First-principles data

Formula  Case  Theory  Remark  Result
otherwise H-covered Si(001) with a (2×1) reconstruction  reaction SiH3* → SiH* + H2(g) (elimination from an adsorbed fragment; the group's H leaves with one of its own H atoms) at the two atoms of one dimer (Si-SiH3 and Si-H), periodic surface cell, 2.36 nm²  rev-vdW-DF2//r2SCAN+rVV10  not checked against measurements  activation barrier 1.95 eV; reverse barrier (from the adsorbed products) 0.11 eV; overall barrier (largest rise from any state to a later one, desorption included) 2.02 eV
α-cristobalite SiO2(101) with 4.9 NH2/nm²  reaction N-H* + HfCl4 → N-HfCl3* + HCl (first ligand exchange), periodic surface cell, 1.63 nm²  r2SCAN+rVV10  this method missed its lab check on barriers; the surface is metastable, as it has a lower form  activation barrier (from the adsorbed state) 1.18 eV; transition-state energy (relative to the separated reactants) -0.54 eV; reverse barrier (from the adsorbed products) 0.05 eV; overall barrier (largest rise from any state to a later one, desorption included) 1.45 eV